r2SCAN with HSE06 band edges gives Li on Mg's site in MgScGaO4 (space group Imma) (in the growth that favours it most) (remark: further charges may be stable) a formation energy with Fermi level at valence band top (charge 0) of 1.69 eV and a formation energy with Fermi level at valence band top (charge -1) of 3.04 eV.
r2SCAN meta-GGA predicts that a (10-10) slab of Na6CoSe4 (space group P6_3mc) (terminated by Na over 2 Na) has a surface energy of 0.33 J/m2.
r2SCAN+U gives a random alloy of GdV0.5Cr0.5O3 (space group Pnma) a mixing energy of 2.6 meV/atom, an interaction parameter of 0.052 eV per shared site, a net spin moment of 0.90 μB/atom, a density of 7.50 g/cm³ and a volume above Vegard's law of 0.0 %.
HSE06 hybrid DFT predicts that a defect pair of a N-for-Se substitution and an Al-for-Zn substitution in ZnSe (remark: shallow levels aren't counted) has an only stable charge of 0 e.
r2SCAN+rVV10 gives a (10-10) slab of CaAgSb (space group P6_3mc) (terminated by AgSb over 2 Ca, from the bulk band edges) an electron affinity of 3.81 eV.
HSE06 hybrid DFT predicts that a (110) slab of AgZn2AlTe4 (space group I-42m) (terminated by AgAlTe2 over Te, from the bulk band edges) has an electron affinity of 3.51 eV.
r2SCAN meta-GGA gives a neutral O vacancy in BaTm6Ge7O24 (space group P2_1/m) (oxygen-rich environment, lattice site 4f at (x, y, z) = (0.05, 0.06, 0.8)) a unrelaxed formation energy of 4.68 eV and a change of net moment without 4f moments of 0.0 μB.
r2SCAN meta-GGA predicts that a (10-1) slab of La4Ni2Zn3 (space group P2/m) (terminated by a half layer of Zn over La) has an outer atoms move out from slab middle (Zn) of -0.14 Å.
r2SCAN meta-GGA gives a (100) slab of PrCoGa (space group Pnma) (terminated by Pr over Co) (remark: 4f moments left out) a moment within spheres of topmost atoms (Co) of 1.63 μB.
HSE06 hybrid DFT gives interstitial H in Ti2Ni2GaSb (space group I-42d) a transition level above valence band (+1/0) of 0.70 eV and a transition level below conduction band (+1/0) of 0.01 eV.
r2SCAN with HSE06 band edges predicts that a N-for-O substitution in YCuW2O8 (space group P-1) (2i site, fractional coordinates 0.46, 0.3, 0.52, growth regime where this defect forms most readily) (remark: further charges may be stable) has a formation energy with Fermi level at valence band top (charge 0) of 3.12 eV and a formation energy with Fermi level at valence band top (charge -1) of 3.70 eV.
r2SCAN+rVV10 with HSE06 band edges gives Al on Zr's site in Zr3Sn2Se8 (space group C2/m) (site 2a at 0 0 0, in the growth that favours it most) a formation energy with Fermi level in mid gap of 0.16 eV.
HSE06 hybrid DFT gives a (110) slab of Ba3P2O (space group Pbam) (terminated by Ba over Ba and P, from the bulk band edges) an electron affinity of 0.89 eV.
r2SCAN meta-GGA predicts that an Al-for-Hf substitution in m-HfO2 has a transition level above valence band (0/-1) of 0.19 eV.
HSE06 hybrid DFT predicts that a defect pair of interstitial Ni and a Sn substitutional in Si (remark: Sn_Si–Ni_i(0) is lower with its parts further apart) has a net spin moment (charge 0) of 0 μB.
r2SCAN+rVV10 predicts that a (101) slab of Al2BiSb (space group I-42d) (terminated by a half layer of Al over Bi, from the bulk band edges) has an ionization energy of 4.83 eV.
r2SCAN meta-GGA predicts that a (010) slab of SmBS3 (space group Pna2_1) (terminated by S over S) has a surface energy of 0.60 J/m2.
r2SCAN with HSE06 band edges predicts that interstitial H in Y6TeO12 (space group R-3) (at the chemical potential limit most favorable to the defect) (remark: further charges may be stable) has a formation energy with Fermi level at valence band top (charge +1) of -1.75 eV and a formation energy with Fermi level at valence band top (charge -1) of 5.19 eV.
r2SCAN with HSE06 band edges gives a Ge-for-B substitution in KBH4 (space group P4_2/nmc) (chemical potentials set by the host's decomposition products) a formation energy with Fermi level at valence band top (charge +1) of -1.25 eV, a formation energy with Fermi level at valence band top (charge 0) of 3.87 eV and a formation energy with Fermi level at valence band top (charge -1) of 9.04 eV.
DD-RSH-CAM gives interstitial Au in β-Si3N4 a zero phonon line (hole capture at charge 0) of 4.16 eV, a relaxation energy (hole capture at charge 0) of 0.93 eV, a mean phonon energy (hole capture at charge 0) of 77 meV, a lower bound on the Huang Rhys factor (hole capture at charge 0) of 12.1, a classical barrier to nonradiative capture (hole capture at charge 0) of 2.83 eV and an emission peak if radiative (hole capture at charge 0) of 3.24 eV.
HSE06 hybrid DFT gives a La-for-Ca substitution in double perovskite Ca3WO6 (4e (0.23, 0.06, 0.74)) (remark: further charges may be stable) a transition level above valence band (+1/0) of 4.24 eV and a transition level below conduction band (+1/0) of 0.50 eV.
r2SCAN meta-GGA gives the (001) surface of NiPt3 (space group Cmmm) (ending in half a plane of NiPt over 2 Pt) a moment within spheres of topmost atoms (Ni) of 1.12 μB.
r2SCAN with HSE06 band edges gives interstitial H in Sr2MgTeO6 (space group C2/m) (remark: further charges may be stable) a unpaired electrons (charge +1) of 0.00 and a unpaired electrons (charge 0) of 1.
PBE0 predicts that a defect pair of a Zn vacancy and a W-for-In substitution in InGaZnO4 (space group P2/m) (atomically ordered alloy) has a transition level above valence band (+2/+1) of 0.75 eV and a transition level above valence band (+1/0) of 3.13 eV.
r2SCAN meta-GGA gives a (10-10) slab of Pd25Ge9 (space group P-3) (terminated by Pd over Pd and Pd) a work function of 4.65 eV.
HSE06 hybrid DFT gives a defect pair of interstitial F and a B-for-Ga substitution in GaN (remark: B_Ga–F_i can rearrange into a lower defect) a transition level above valence band (0/-1) of 1.83 eV and a transition level below conduction band (0/-1) of 1.37 eV.
HSE06 hybrid DFT predicts that a (100) slab of NiCr2S4 (space group C2/m) (terminated by a half layer of Ni over S, from the bulk band edges) has an electron affinity of 4.75 eV.
HSE06 hybrid DFT gives a Ni-for-Zr substitution in Zr3GeO8 (space group I-42m) (Wyck. 4d, x/a = 0, y/b = 0.5, z/c = 0.25) (remark: further charges may be stable) an emission width at 300 K (electron capture at charge -1) of 0.72 eV.
r2SCAN meta-GGA gives the (110) surface of CsTh2(PO4)3 (space group C2/c) (ending in O (out of PO) over 2 O, Cs, P (out of PO) and O) a surface energy of 0.77 J/m2.
r2SCAN+rVV10 with HSE06 band edges predicts that a P-for-S substitution in TiS2 (space group R-3m) (remark: further charges may be stable) has a transition level above valence band (+3/-1) of 0.12 eV and a transition level below conduction band (+3/-1) of 0.54 eV.
r2SCAN with HSE06 band edges gives interstitial O in cubic Y2O3 (space group Ia-3) (in the growth that favours it most) a formation energy with Fermi level at valence band top (charge +1) of 1.27 eV, a formation energy with Fermi level at valence band top (charge 0) of 2.05 eV, a formation energy with Fermi level at valence band top (charge -1) of 4.12 eV and a formation energy with Fermi level at valence band top (charge -2) of 5.92 eV.
r2SCAN meta-GGA gives the (10-11) surface of TiTa2AlC2 (space group P63/mmc) (ending in Ta over C, Al (out of AlC), Ta, Ti, Ta, C (out of AlC) and C) a work function of 3.90 eV.